Computed values

Sc3Te4 [Pbam], neutral Te vacancy (4-fold site), 28-atom cell / HSE / density of states within about 0.4 eV of the Fermi level 0.343 states/eV per atom
trigonal Sc<sub>3</sub>YC<sub>2</sub>S<sub>2</sub> [P3m1, #156], neutral antisite C on the S sublattice (next to 6 Sc), 32-atom cell / GGA-PBEsol / density of states within about 0.4 eV of the Fermi level 0.332 states/eV per atom
Ta3MoAsP3 [Amm2], neutral As interstitial, 24-atom cell / HISS (remark: doubtful: the average over energy may be far from the value at the Fermi level itself, and can even change the other way) / density of states within about 0.4 eV of the Fermi level 0.286 states/eV per atom
trigonal Ga<sub>2</sub>CrNb<sub>6</sub> [P31m, #157], Ge incorporated on the Ga sublattice, 1 in 6 / HISS / density of states within about 0.4 eV of the Fermi level 0.622 states/eV per atom
Sr2MgPt4Ga3 [P-4m2], neutral Pt-on-Ga antisite (8-fold site), 40-atom cell / rMS-RPBEl / density of states within about 0.4 eV of the Fermi level 0.439 states/eV per atom
VPd6CuAu [Cm] / r²SCAN / density of states within about 0.4 eV of the Fermi level 0.810 states/eV per atom / spin polarisation near the Fermi level 32.30 % / largest spin moment on one atom 1.589 μB
trigonal Al<sub>2</sub>Ga<sub>6</sub>N<sub>7</sub>P [P3m1, #156], neutral antisite P on the N sublattice (site 5 of 7), 48-atom cell / r2SCAN+D3(BJ) / density of states within about 0.4 eV of the Fermi level 0.055 states/eV per atom
niobium gallium carbide MAX phase, Li incorporated on the Ga sublattice, 1 in 8 / LDA / density of states within about 0.4 eV of the Fermi level 0.422 states/eV per atom
trigonal BiPtBaO<sub>6</sub> [P312, #149], F incorporated on the O sublattice, 1 in 18 / GGA-PBEsol / density of states within about 0.4 eV of the Fermi level 0.555 states/eV per atom
monoclinic Ir<sub>3</sub>Hf<sub>2</sub>Sc<sub>2</sub> [C2/m, #12] / r²SCAN / density of states within about 0.4 eV of the Fermi level 0.344 states/eV per atom
cubic Sc<sub>6</sub>Mg<sub>2</sub>N [Fm-3m, #225], neutral N vacancy, 36-atom cell / GGA-PBEsol / density of states within about 0.4 eV of the Fermi level 1.272 states/eV per atom
hexagonal Pd<sub>12</sub>Ca [P6/mmm, #191] / r²SCAN / density of states within about 0.4 eV of the Fermi level 1.321 states/eV per atom